Within DFT-PBEsol, the band of the N-H stretch of NH bonded to three Ga (one mode per cell) at the reacting site after the step H2O(g) → OH* + H* (at two bonded surface atoms (bare Ga and bare N)) on clean GaN(10-10) (cell covering 1.3 square nanometres) (remark: the product may have lower forms) is found to have a ⟨d⟩ of the stretching bonds of 1.031 angstrom. Within rev-vdW-DF2, solid Ga2(C2H6NO)2(Me)4 (C2H6NO has SMILES CN(C)[O-]) (crystalline molecular solid, P21/c symmetry, primitive-cell Z = 2) is found to have a d_avg(Ga–O) of 1.922 angstrom, a d_avg(Ga–C) of 1.980 angstrom, a d_avg(Ga–N) of 2.101 angstrom, a closest intermolecular O···H contact of 2.42 angstrom, a closest approach of hydrogen atoms in different molecules of 2.26 angstrom and a closest intermolecular C···H contact of 2.91 angstrom. an O vacancy near the interface of monoclinic HfO₂(001) on amorphous SiO₂ (6.0 Å into the amorphous SiO2 from interface 1, total charge +1, reaction: Si-H-Si → Si-Si + H on a nearby anion) was studied in r²SCAN + harmonic transition-state theory (remark: one path at one site in one model; only H's modes are counted; no tunnelling; not checked against measurements), where its k_f,H/k_f,D at 125 °C equals 2.2, its k_f,H/k_f,D at 400 °C equals 1.7, its kinetic isotope effect on the reverse rate constant, k_H/k_D, at 125 °C equals 4.0 and its kinetic isotope effect on the reverse rate constant, k_H/k_D, at 400 °C equals 2.4. A Rh substitutional on Hf in monoclinic hafnium(IV) oxide (net magnetization 1 μB (q = -4), 0 μB (q = -5)) was studied in DFT (r2SCAN) (remark: one charge is never the lowest (negative U); such values missed their lab check), where its reorganization energy in charge state -4, from the optimized geometry of charge state -5 equals 0.99 eV, its S (q = -4, from the q = -5 geometry) equals 40, its effective mode energy in charge state -4, one-dimensional -4/-5 configuration coordinate equals 19 meV, its reorganization energy in charge state -5, from the optimized geometry of charge state -4 equals 1.23 eV, its S (q = -5, from the q = -4 geometry) equals 54 and its effective mode energy in charge state -5, one-dimensional -4/-5 configuration coordinate equals 19 meV. A defect pair of a N substitutional on O and a vacancy on the O sublattice in α-aluminum(III) oxide (charge +3, atom: N with 1 O at 1.56 Å and 2 Al at 1.80 Å, part of the defect) was studied in DFT (r2SCAN), where its ground-state Bader charge of N equals -1.32 e. gaseous WCl5(OH2) (name: aquapentachlorotungsten) was studied in ωB97X-D3(BJ), where its ZPVE equals 0.881 eV. Within PBEsol on rescaled r²SCAN geometries, TiSi2 in Fddd (with a the shortest axis and c the longest) (remark: not checked against measurements) is found to have a bulk ballistic conductance per unit area along [010] at 300 K of 0.597 ×10¹⁵ S/m². Within PBE0-D3(BJ), the gas-phase reaction RhCp(CO)(py) → RhCp(CO) + pyridine (py: pyridine) is found to have a d(Rh-N) to the leaving ligand in the reactant of 2.069 angstrom, a total bond order to the leaving ligand (Wiberg-Mayer analysis) of 0.42, a relaxed force constant (1/compliance constant) of the scissile bond of 161 N/m, a Bader fragment charge of the leaving ligand before dissociation of 0.09 e and an electronic dissociation energy to unrelaxed fragments of 161 kJ mol⁻¹. An O atom (bonded to 2 In and 1 Zn at 1.88 to 2.12 Å) in amorphous In-Ga-Zn oxide (In:Ga:Zn = 2:1:1) (defect-free, quenched sample 4) was studied in DFT (r2SCAN) (remark: such values missed their lab check; a learned potential made the glass), where its C_Q(¹⁷O) equals 4.03 MHz and its η_Q equals 0.10. The 12 O atoms (those within 4 Å of the defect) at an O vacancy (charge +2; the missing O was bonded to 2 In, 1 Ga and 1 Zn; nearest metals Zn at 2.5 Å, In at 2.5 Å, Ga at 2.7 Å, In at 2.8 Å and Zn at 3.1 Å) in amorphous InGaZnO₄ was studied in DFT (r2SCAN) (remark: not checked against measurements; a learned potential made the glass; without the cell's charged background, about 0.2 eV higher per unit of positive charge), where its average initial-state O 1s BE shift vs. the same atoms in the defect-free cell equals 0.06 eV. A C self-interstitial in 3C-carborundum (3C polytype, charge 0, spin 1, about D2d symmetry, nucleus: C with 4 Si at 1.85 to 1.90 Å, 2.75 Å from the atom with the most spin, mean of 8 alike) was studied in hybrid DFT (HSE06), where its principal ¹³C hyperfine coupling constant of smallest magnitude equals 9.91 MHz, its ¹³C hyperfine principal value A_2 (intermediate in magnitude) equals 9.97 MHz, its principal ¹³C hyperfine coupling constant of largest magnitude equals 14.9 MHz and its core contribution to A_iso(¹³C) equals -1.16 MHz. Within r²SCAN-D4//ωB97X-D3(BJ), the reactant complex of the gas-phase oxidative addition Ru(dmbd)(CO)2 + HCl → RuH(dmbd)Cl(CO)2 (singlet; dmbd: 2,3-dimethylbutadiene) (remark: not checked against measurements) is found to have a relative enthalpy at 298 K (vs. separated reactants) of -42.2 kJ mol⁻¹.